Computed values

TaO (space group C2/m), (001) surface by r2SCAN → E$_{surf}$ 0.9 J m⁻²
monoclinic Cs$_{8}$(SH)$_{4}$(SeH)$_{3}$F (space group Pm), (011) slab by r2SCAN+rVV10 → E$_{surf}$ 0.2 J m⁻²
Cs2Cd3S4 (space group Ibam), (011) surface by r2SCAN+rVV10 → E$_{surf}$ 0.5 J m⁻²
rhombohedral Ba$_{4}$Cu$_{5}$Ag (space group R3m), (0001) slab by r2SCAN → E$_{surf}$ 0.2 J m⁻²
Hf3TiWC4 (space group Cm), (010) surface by r2SCAN → E$_{surf}$ 1.8 J m⁻²
Al4C3 (space group R-3c), (0001) surface by r2SCAN → E$_{surf}$ 0.8 J m⁻²
tetragonal TeO$_{2}$ (space group P4$_{1}$2$_{1}$2), (104) slab, another termination by r2SCAN+rVV10 (remark: perhaps lowered by a distortion) → E$_{surf}$ 0.7 J m⁻²
trigonal Sc$_{3}$HfN (space group P-3m1), (10-14) slab by r2SCAN → E$_{surf}$ 1.4 J m⁻²